Calculated properties

Sc6HfZr in Pmm2 by DFT (LDA) (remark: doubtful: it includes the strain energy of another functional's geometry) -> Sc3Zr–Sc3Hf mixing energy (Pmmn endmembers as reference) 0.423 meV per atom